Hydrogen in an interstitial position in GaAs (charge 0, spin 1/2, about C3v symmetry, nucleus: Ga with 4 As at 2.44 to 2.46 Å, 5.86 Å from the atom with the most spin, mean of 3 alike) was studied in HSE (remark: this charge is never the stable one; the isotropic part lacks core polarization), where its gallium-69 contact hyperfine constant equals 91.2 MHz and its Ga-69 dipolar hyperfine constant A_dip (A∥ = A_iso + 2A_dip) equals 2.96 MHz. Copper on the hafnium site in ordered Hf0.5Zr0.5O2 in Pc (ordered alloy, lowest-energy configuration for each charge state) was studied in r²SCAN (remark: not checked against measurements), where its (−2/−3) charge transition level above the VBM equals 3.07 eV, its dε(-2/-3)/dP, referenced to the VBM equals 45 meV/GPa and its shift per unit pressure of the (-2/-3) trap depth measured from the conduction band edge, EC − ET equals -32 meV/GPa. Within r2SCAN+rVV10, dysprosium-doped GaN, rocksalt phase, doping level 16.7% of cation sites (no applied stress, one SQS realization with cell contents Ga40Dy8N48) is found to have an ECN(Ga) of 4.4, an average bond length of Ga of 2.036 Å, an ECN(Dy) of 5.7, an average bond length of Dy of 2.375 Å, an ECN(N) of 4.2 and an average bond length of N of 2.061 Å. Within ωB97X-D3(BJ), the transition state for WCl5 + HOSiH2OSiH2OH → W(OSiH2OSiH2OH)Cl4 + HCl in the gas phase (doublet path; path: proton relay through the neighboring OH; second reactant: a molecular model of a pair of neighbouring silanols; surface modeled: silica) is found to have an imaginary-mode wavenumber (magnitude) of 105 1/cm, a total Hirshfeld charge of the reactant 1 fragment of -0.28 e and a net spin population on the first reactant fragment of 0.99. Within r²SCAN, an O atom (bonded to 2 In, 1 Ga and 1 Zn; 2.95 Å from the defect) at an O vacancy holding one H (charge +1; as H on metal; the missing O was bonded to 2 In, 1 Ga and 1 Zn; nearest metals In at 2.1 Å, Zn at 2.2 Å, Ga at 2.2 Å, In at 2.8 Å and Ga at 3.3 Å) in amorphous InGaZnO4 (cooled at 3 K/ps) (remark: such values missed their lab check; a learned potential made the glass; includes a lasting rearrangement of the glass) is found to have a C_Q(¹⁷O) of 3.42 MHz and an electric field gradient asymmetry parameter of 0.80. Within r2SCAN+rVV10, initially unpassivated copper (111) surface with sulfur adsorbed to an areal density of 18.2 atoms/nm² (0.66 nm² supercell) (remark: a rebuilt layer, which a real surface needn't reach) is found to have a mean Bader charge of lifted surface Cu bonded to 3 S from the added atoms, before modification of -0.02 e, a mean Bader charge of lifted surface Cu bonded to 3 S from the added atoms, after modification of 0.51 e, a mean Cu–Cu back-bond length before modification (intact bonds, lifted surface Cu bonded to 3 added S) of 2.516 Å and an average length of the intact Cu–Cu back bonds after surface modification, for a lifted surface Cu bonded to 3 added S of 2.765 Å. A Pt atom (bonded to 8 C) of intact adsorbed Pt(MeCp)Me3 on Ir(111), with a quarter layer of O in fcc hollows (2×2) (coverage 0.98 per nm²) was studied in r2SCAN+rVV10, where its minimum bond distance r_min(Pt–C) equals 2.05 Å, its longest Pt–C bond length equals 2.42 Å and its height along the surface normal, measured from the adsorbate-free slab's topmost heavy atom equals 3.5 Å. the O2/InP(110) adsorption system with a bare substrate (molecular adsorption, coverage 0.68 nm⁻²) was studied in r2SCAN+rVV10 (remark: a bond of the surface opens), where its shortest O-In bond length between adsorbate and surface equals 2.14 Å, its shortest O-P bond length between adsorbate and surface equals 1.68 Å and its largest O-O bond length change upon adsorption equals 0.341 Å. Within scalar-relativistic MP2, the isolated neutral Nb–Sn diatomic system (zero of energy at infinitely separated atoms, lowest electronic state obtained) (remark: not checked against measurements) is found to have a V(r = 1.8 Å) of 7.804 eV, a V(r = 2 Å) of 2.034 eV, a V(r = 2.2 Å) of -1.125 eV and a V(r = 2.4 Å) of -2.174 eV. the aqueous cleavage of the Si-Si bond of SiH(NH2)2-SiH3 (a cluster model of silicon-rich nitride) by HF2⁻ (with 3 extra explicit water molecules and 1 M etchant, via an associative route) was studied in r2SCAN-D4/SMD//B3LYP-D4 (remark: this method missed its lab check; probably overstates the barrier, as another protonated group would leave first), where its activation free energy at 25 °C (largest rise from the reactants or any earlier minimum) equals 55.8 kJ mol⁻¹ and its base-10 logarithm of the per-bond Eyring rate in s⁻¹ at 25 °C and an etchant concentration of 1 mol L⁻¹ equals 3.0. the reactant complex of the gas-phase oxidative addition MoCp(CO)(NO) + HI → MoHCpI(CO)(NO) (singlet) was studied in PBE0-D3(BJ)//ωB97X-D3(BJ) (ωB97X-V for some structures) (remark: not checked against measurements), where its enthalpy at 298 K with respect to the infinitely separated reactants equals -103.2 kJ mol⁻¹. A defect pair of hydrogen in an interstitial position and a nitrogen interstitial in GaN (charge +1, spin 1/2, about C1 symmetry, nucleus: Ga with 4 N at 1.89 to 1.99 Å, 2.73 Å from the atom with the most spin) was studied in DD-PBE0 on HSE06 geometries (remark: the isotropic part lacks core polarization), where its gallium-69 contact hyperfine constant equals 69.9 MHz and its Ga-69 dipolar hyperfine constant A_dip (A∥ = A_iso + 2A_dip) equals 15.1 MHz.